When the fcc Al(111) / L12 Al3Sc(111) junction (listed from the bottom up, matched at 4:1 surface cells, strained by up to 1.2%, close-packed rows parallel) is calculated with r2SCAN (remark: an idealized interface), the net Bader charge of the lower Al normalized to interface area is -1.0 e/nm² and the net areal Bader charge of the upper Al3Sc layer is 1.0 e/nm².